{"compound": "Ruddlesden–Popper dipotassium nickel tetrafluoride", "method": "r2SCAN+U", "distance to the next valence band of its spin [eV]": 0.00}